Simulation summary

formula  space group  case  method  remark  result
AgCa₂In₈  No. 123  neutral In vacancy (site 2 of 3), supercell of 33 atoms  DFT (r2SCAN)  -  DOS within ~0.4 eV of EF 0.407 states/eV per atom
F₆HgMn  No. 12  -  r²SCAN+D3(BJ)  -  a-axis lattice constant 5.516 Å; lattice constant b 7.655 Å; lattice parameter c 4.769 Å; ρ_calc 6.212 g cm⁻³; avg. NN distance rNN 1.867 Å; mean Mn–neighbor distance (6 nearest neighbors) 1.812 Å
AgAuPd₆  No. 123  neutral Ag on the Au site, 32-atom supercell, elemental reference states  optB88-vdW  doubtful: it includes the strain energy of another functional's geometry  E_f 0.08 eV
Ga₂In₅P₇  No. 160  Ga-site Ru (site 2 of 2), 1 out of 6  DFT (r2SCAN)  -  a-axis lattice constant 4.085 Å; lattice parameter c 70.00 Å; mean dopant-site bond length (CN = 4) 2.310 Å; ΔV/V (per-atom volumes) -0.409 %
SbTeU  No. 129  (100) surface plane, thickness t = 6.4 Å  hybrid DFT (HSE06)  -  total magnetic moment per atom 0.82 μ_B/atom
CdGe₂Na₆  No. 12  (010) surface plane, thickness t = 7.8 Å  DFT (r2SCAN)  -  E_vac − EF 3.08 eV
GeSiW  No. 38  -  DFT (PBEsol)  -  E_form 0.03 eV/atom
Ca₄Cl₆O  No. 186  O-site F, 1 out of 4  DFT (LDA)  doubtful: the moment doesn't fit the electron count, so bands are partly filled on this k-mesh  net μ_spin per cell 0.881 μB; largest local magnetic moment (spin contribution) 0.120 μB
FeIn₅La  No. 123  In-site Pb (12-fold site), 1 out of 20  r²SCAN+rVV10  not the ground state  DOS within ~0.4 eV of EF 0.534 states/eV per atom; spin polarization near the Fermi level -18.91 %; net μ_spin per cell 8.394 μB; largest local magnetic moment (spin contribution) 2.507 μB
Co4PdNi  P-6m2  -  PET-OMat-S (machine-learned potential)  -  C44 71.57 GPa; Poisson's ratio (Voigt–Reuss–Hill average) 0.289; polycrystalline P-wave velocity 5.567 km s⁻¹; isotropic aggregate VS 3.032 km s⁻¹; elastic-constant Debye temperature TD 443.3 K
AsCuGa₂Te₂  -  (100)-oriented slab, about 10 Å thick, orientation given in the ordered crystal's axes, with antimony in place of the outermost arsenic  DFT (PBEsol)  -  avg. NN distance rNN 2.505 Å; separation of the outermost nuclei along the surface normal 9.019 Å; nearest-neighbor distance between a substituted site and the rest of the film 2.577 Å
Mo₂NiRu₃  No. 187  -  DFT (PBEsol)  -  isotropic aggregate VS 3.238 km s⁻¹; elastic-constant Debye temperature TD 452.1 K